Calculated properties

Within r2SCAN meta-GGA, zinc silicon nitride [P2$_1$/c] (at 5 GPa) is found to have a calculated smallest direct gap of 3.996 eV.

Within PBE+D3(BJ), BiSbSe3 [R3m] is found to have a density of 6.953 g/cm³, a mean distance to the nearest neighbour of 2.862 Å, a lattice constant a of 4.081 Å, a lattice constant c of 28.20 Å and a mean distance from the Se site to its first shell of neighbours of 2.926 Å.

NiMo$_3$ [P2/m] was studied in SCAN, where its density of states within about 0.2 eV of the Fermi level equals 0.830 states/eV per atom and its mean Fermi velocity equals 3.687 10⁵ m/s.

CsKTe [F$\bar{4}$3m] was studied in r2SCAN+D4 (remark: without LO-TO splitting), where its highest zone-center phonon equals 86 cm-1.

Experimentally, BiFeO3 (R3c) has an ordered moment of 3.8 μB (for Fe, approximate). alpha-bismuth ferrite was studied in r2SCAN meta-GGA (remark: not the ground state), where its largest spin moment on one atom equals 3.927 μB.

BiSbS$_3$ [R3m] was studied in PBE+D3(BJ), where its calculated smallest direct gap equals 0.365 eV.

Within WC, HfZrSiGe [Pm] is found to have a density of states within about 0.2 eV of the Fermi level of 0.310 states/eV per atom.

Within RPBE, KMo$_2$AgC$_2$ [P$\bar{6}$m2] (+0.75% uniaxial strain along [0001]) is found to have a volume of 16.3 Å³/atom.

Y$_3$Sc$_4$N$_7$ [R$\bar{3}$m] (R-3m order with 14% unlike pairs) was studied in optB88-vdW (remark: doubtful: it includes the strain energy of another functional's geometry), where its formation energy equals -2.12 eV/atom.

Within RPBE, Ag$_2$Tl$_2$AsCl [Pmn2$_1$] is found to have a density of states within about 0.4 eV of the Fermi level of 0.121 states/eV per atom.

Fe$_2$CS [Pmc2$_1$] was studied in DFT (PBEsol), where its density equals 6.669 g/cm³, its mean distance to the nearest neighbour equals 1.967 Å, its lattice constant a equals 2.806 Å, its lattice constant b equals 5.598 Å, its lattice constant c equals 4.937 Å and its mean distance from the S site to its 6 nearest neighbours equals 2.221 Å.

Sr$_2$TiTaO$_6$ [P4/mmm] was studied in DFT (PBEsol), where its density equals 6.646 g/cm³, its mean distance to the nearest neighbour equals 2.126 Å, its lattice constant a equals 3.967 Å, its lattice constant c equals 7.938 Å and its mean distance from the Ta site to its 6 nearest neighbours equals 1.984 Å.